Calculated properties

r2SCAN run on a-Ga2O3, Ga atom (bonded to 4 O; 1.91 Å from the defect) at an O vacancy (charge +2; the missing O was bonded to 3 Ga; nearest metals Ga at 1.9 Å, Ga at 2.0 Å, Ga at 2.1 Å, Ga at 2.7 Å and Ga at 2.9 Å) (remark: not checked against measurements; a learned potential made the glass; without the cell's charged background, about 0.2 eV higher per unit of positive charge; with the core hole its sign may differ) finished: Ga 1s binding energy shift in the initial-state approximation, relative to the Ga mean in the pristine film = 0.34 eV, initial-state contribution to the Ga 1s binding energy shift, referenced to the same atom with no defect present = 0.06 eV
r2SCAN run on cubic iridium (Fm-3m, no. 225), free-standing wire, 1.24 nm across and running along [110],, 23 atoms per repeat (remark: this method missed its lab check on elements' work functions; magnetic here, unlike the bulk, perhaps spuriously) finished: WF = 5.29 eV